Formula & Symmetry & Case & Method & Remark & Result \\
\hline
alpha-quartz germania & P3$_1$21 & aluminum-nitrogen pair (Al$_{Ge}$–N$_{O}$), charge 0, spin 1, about C1 symmetry, nucleus: Ge with 3 O at 1.73 Å and 1 N at 1.88 Å, 1.88 Å from the atom with the most spin & DD-PBE0 on HSE06 geometries & - & ⁷³Ge NQCC (eQV_zz/h) -24.7 MHz; spin density integrated over the atom's Voronoi cell -0.001 electrons \\
C & Fd-3m & Zr on C's site, net spin 0 μB at charge 0 and 1 μB at charge -1 & DD-r2SCAN & such barriers missed their lab check, and real ones can be far lower & classical thermal barrier for electron capture from the 1D configuration-coordinate model, starting charge state 0 0.00 eV \\
reaction Ni(tmeda)Cl2(g) + chd(g) → Ni(s) + tmeda(g) + C6H6(g) + 2 HCl(g) & - & chd: 1,3-cyclohexadiene, tmeda: tetramethylethylenediamine & rev-vdW-DF2 & this method missed its lab check, putting depositions too far uphill & electronic energy change of the reaction, ΔE 0.46 eV; ΔG$_{rxn}$ (200 °C, each gas at 1 bar) -1.27 eV; ΔG$_{rxn}$ (300 °C, each gas at 1 bar) -1.57 eV; ΔG$_{rxn}$ (400 °C, each gas at 1 bar) -1.87 eV \\
neutral hydrolysis of the Si–O bond in the Hf silicate model cluster SiF$_3$-OHf(OH)$_3$ in water & - & 3 additional explicit water molecules, pure water, associative mechanism & ωB97M-V/SMD//B3LYP-D4 & this method missed its lab check; includes the metal's uptake of water; the metal may hold too few waters; forms with a further bridge, which can be much lower, were left out & electronic energy of the reactant complex relative to the isolated reactants -106.9 kJ/mol; electronic energy of the first saddle point (Si–O bond making with H transfer) relative to the separated-reactant asymptote -86.5 kJ/mol; electronic energy of formation of the first intermediate (adduct) from the isolated reactants -123.8 kJ/mol; electronic energy of TS2 (2 H transfers) relative to the separated reactants -78.6 kJ/mol; electronic energy of the adduct intermediate IM2 with respect to the separated reactants -110.8 kJ/mol; relative electronic energy of TS3 (Si–O bond forming, separated reactants = 0) -80.1 kJ/mol \\
SiBrI$_3$ + HI → SiI$_4$ + HBr (gas-phase protonolysis) & - & - & ωB97X-D3(BJ) & - & reacting Si-Br bond length in reactant 1 2.19 Å; Mayer bond order of the reacting Si-Br bond in the first reactant 1.23; Hirshfeld partial charge on the Si atom of the first reactant 0.18 e; length of the reacting H–I bond in the second reactant 1.61 Å; second-reactant Mayer bond order for the H–I bond that undergoes reaction 0.99 \\
W (tungsten) & Im$\bar{3}$m & ordered alloy with In substituting for 1 of 16 W atoms, W$_{15}$In (Pm-3m), neutral cell & r²SCAN & - & average cell edge a reduced to the host unit cell 3.182 Å \\
β-ZrF$_4$(100) plus one ZrF$_4$ formula unit & - & ligand transfer F* + NbCl5 → Cl* + NbFCl4, which hands Cl to the added Zr atom (originally bonded to 6 F), surface area of 1.54 nm² per cell & rev-vdW-DF2//r2SCAN+rVV10 & not checked against measurements & adsorption energy of the unreacted molecule (negative = exothermic) -0.68 eV; ΔE (separated reactants → separated products) 0.07 eV; energy of the adsorbed product state with respect to the separated reactants -0.82 eV; E$_{des}$ of the gaseous product 0.90 eV \\
AlBrI$_2$* dissociation to AlI$_2$* + Br* on the (110) face of Al-terminated D0₂₃ (ZrAl3-type) ZrAl$_3$ & - & - & rev-vdW-DF2 & - & Al-Br separation at the saddle point for the dissociating bond 2.96 Å; magnitude of the TS imaginary frequency with the slab atoms held fixed 44 cm⁻¹; Bader charge on the adsorbate in the transition state (net) -1.32 e; zero-point energy correction to the forward activation energy -0.01 eV \\
AlH(CH$_3$) adsorbed at 17.5 F nm⁻² precoverage on the Al-terminated γ-TiAl(110) surface & - & in-plane cell area 1.37 nm² & rev-vdW-DF2 & the surface itself rearranges; the layer rearranges into a lower form than its reference; the search may have missed a lower arrangement of the layer; may include a further rebuilding of the surface & r(Al–C) within the adsorbate 1.94 Å; r(C–H) within the adsorbate 1.10 Å; r(Al–H) within the adsorbate 1.58 Å \\
pristine Rh(111) & - & band of the Si-H stretch of SiH bonded to three Rh (one mode per cell) at the reacting site before the step SiH3* → SiH2* + H* (earlier: SiH4 dissociates at its bond to H), in-plane cell area of 1.0 nm² & rev-vdW-DF2 & not checked against measurements; two H had left the Si atom beforehand, which the equation doesn't show & surface-normal component of the infrared intensity per cell 35 km/mol \\
zinc-blende GaP & F-43m & Cd on Ga's site next to Mg on Ga's site, in its lowest form at each charge & r²SCAN & not checked against measurements & relaxation volume ΔV$_{rel}$ of the -1 charge state, Fermi energy at the valence band edge 16.0 Å3; relaxation volume of the defect with charge -1, electron chemical potential at the CBM 19.0 Å3; minimum dE_f/dε over defect orientations for biaxial tensile strain in the (001) plane, q = -1, E$_F$ at the VBM -123 meV/%; biaxial strain coefficient of the defect formation energy ((001) plane, tensile positive), highest value over all orientations, charge state -1, Fermi energy at the valence-band edge -57 meV/%; lowest slope of formation energy vs. tensile strain among defect orientations, uniaxial stress along [110], charge -1, Fermi level at the valence band maximum -71 meV/%; upper limit over orientations of the formation energy vs. tensile strain slope, uniaxial stress along [110], charge -1, Fermi energy at the valence band edge 15 meV/% \\
initial complex of RuHCl$_3$ with BH$_3$ on the gas-phase ligand-exchange pathway to RuH$_2$Cl$_2$ + BH$_2$Cl & - & singlet spin state & ωB97X-D3(BJ) & a ground state's spin is unsure & S − S(separated reactants) at 298 K and 1 bar -144.5 J/(mol K) \\
N-incorporated SiO$_2$ on the polar surfaces of 4H-SiC & - & Si atom (bonded to 4 C at 1.79 to 1.96 Å; 1.8 Å from the defect's centre; 1.4 Å into the 4H-SiC from the interface at the C face (000-1) of 4H-SiC) at a C dangling bond (backed by three Si) (charge -1; 0.9 Å into the 4H-SiC from the interface at the C face (000-1) of 4H-SiC) in a stack & HSE06 ΔSCF & atoms' shifts narrowly missed their lab check; one small model of the interface; the frozen core made Si's shifts 12% too large in test molecules & Si 2p core-level shift relative to the same atom in the defect-free structure -0.95 eV \\
isolated Au adatom at the B-type step (triangular microfacet) on Pt(111) & - & - & transition-state theory on RPBE with PBEsol's prefactor & the same calculation in r2SCAN+rVV10 missed its lab check on barriers; the program warned about an electronic state & terrace hopping rate per path at 25 °C 8.6e+09 s⁻¹; terrace hopping rate per path at 100 °C 2.4e+10 s⁻¹ \\
pristine Al(111) & - & band of the Al-Mo stretch of Mo bonded to four Al and four Cl (mixed with the motion of the slab's own bonds; Al-Cl stretch of Cl bonded to Al and Mo; one mode per cell) at the reacting site after the step MoCl5 → MoCl4* + Cl*, in-plane cell area of 1.1 nm² & rev-vdW-DF2 & such values missed their lab check in r2SCAN+rVV10; the product may have lower forms & ω$_{harm}$ 331 cm⁻¹ \\
HfO$_2$(001) (monoclinic, clean surface) & - & C atom (in C4H10Al; bonded to 2 H, C and Al) of reacted AlEt3 (split into C4H10Al (on Hf and O) and C2H5 (on Hf)), θ = 0.95 nm⁻² & HSE06 ΔSCF on r2SCAN+rVV10 geometries & not checked against measurements; the surface is metastable, as it has a lower form; other products may be lower & C 1s BE shift from C bound to 2 H, C and Al in gas-phase TEAl -0.54 eV \\